1. fluorite-type ScH2 [Fm-3m]: GGA-PBEsol electron-phonon coupling constant λ 0.246, electronic mean free path at T = 300 K 11.56 nm
2. CsCl-type AgLi [Pm-3m]: GGA-PBEsol electron-phonon coupling constant λ 0.396, electronic mean free path at T = 300 K 14.24 nm
3. NiSi2 [Fm-3m], at 15 GPa: GGA-PBEsol electron-phonon coupling constant λ 0.259, electronic mean free path at T = 300 K 14.71 nm